DFT results

r²SCAN+rVV10 predicts that Na5SbS4Cl2 in Amm2 has a lowest optical vibration of 72 cm⁻¹, a highest vibration at Γ, with the longitudinal shift of 401 cm⁻¹ and a frequency of Na in step with its own copies of 167 cm⁻¹.
r²SCAN+rVV10 gives Cs2TlBiCl6 in Fm-3m a lowest optical vibration of -47 cm⁻¹ and a top vibration frequency of 277 cm⁻¹.
r²SCAN+rVV10 predicts that Cs2LaLuS4 in P-3m1 has a lowest optical vibration of 37 cm⁻¹ and a top vibration frequency of 297 cm⁻¹.
r²SCAN+rVV10 gives Hg2Ta2O7 pyrochlore a lowest optical vibration of 45 cm⁻¹ and a highest vibration at Γ, with the longitudinal shift of 913 cm⁻¹.
r²SCAN+rVV10 predicts that NbO2(ClO2) in Cm has a lowest optical vibration of -40 cm⁻¹ and a highest vibration at Γ, with the longitudinal shift of 976 cm⁻¹.
r²SCAN gives LuZn4 in I4/mmm a lowest optical vibration of 81 cm⁻¹, a highest vibration at Γ, without the longitudinal shift of 251 cm⁻¹ and a frequency of Lu with the other atoms held of 73 cm⁻¹.
r²SCAN+rVV10 gives Cs4BaI6 in I4/mmm a lowest optical vibration of 26 cm⁻¹ and a top vibration frequency of 102 cm⁻¹.
r²SCAN+rVV10 gives K2SiO3 in Cmcm a lowest optical vibration of 82 cm⁻¹, a highest vibration at Γ, with the longitudinal shift of 1098 cm⁻¹ and a total width of the hyperbolic ranges of 334 cm⁻¹.
r²SCAN+rVV10 predicts that Hf3Cl10 in P-1 has a lowest optical vibration of 49 cm⁻¹ and a highest vibration at Γ, with the longitudinal shift of 375 cm⁻¹.